Within r2SCAN, EuTiO$_3$Cl (C2/m) is found to have a density of 5.09 g/cm³, an energy above competing phases of -15 meV/atom and a cohesive energy of 5.91 eV/atom.
Within r2SCAN+U, Pb$_5$Mn$_2$O$_9$ (Cm) (remark: the magnetic order is undecided) is found to have a magnetic moment of 0.0 μB/atom.
TlMnCl$_3$ (Pnma) was studied in r2SCAN+rVV10, where its formation energy equals -1.5 eV/atom.
Na2LaGdTe4 (R-3m) was studied in r2SCAN+rVV10, where its formation energy equals -1.6 eV/atom.
Within r2SCAN+D4, Hg$_5$Al$_2$I$_2$Cl$_6$ (P$\bar{1}$) is found to have a density of 5.37 g/cm³ and an energy above competing phases of 40 meV/atom.
Within derived from diffusion Monte Carlo on cohesion (with LDA's fixed nodes, against r2SCAN+rVV10), Te$_2$S (C2) is found to have a lowering of the cohesive energy by diffusion Monte Carlo of 0.25 eV per atom.
Within r2SCAN, RbPt$_2$CdIn (I$\bar{4}$m2) is found to have a volume of 24 Å³/atom.
Within r2SCAN+U, trirutile LiFe$_2$F$_6$ (P4$_2$nm) is found to have a density of 3.82 g/cm³ and an energy above competing phases of -11 meV/atom.
Ni$_3$Fe$_2$TiO$_8$ (R$\bar{3}$m) was studied in r2SCAN, where its density equals 5.38 g/cm³, its energy above competing phases equals -5 meV/atom and its cohesive energy equals 5.47 eV/atom.
MnTaO3F (Cc) was studied in r2SCAN+U, where its formation energy equals -3.0 eV/atom.
CoPtO$_3$ (Fddd) was studied in r2SCAN+U, where its calculated least direct gap equals 1.72 eV.
NbCoGa$_8$ (Pm$\bar{3}$m) was studied in r2SCAN, where its magnetic moment equals 0.0 μB/atom.